Crystal & Space group & Functional & Surface energy σ [J/m2] \\
\hline
Y$_2$BaTe$_4$(001) surface & I-42d & r²SCAN+rVV10 & 0.60 \\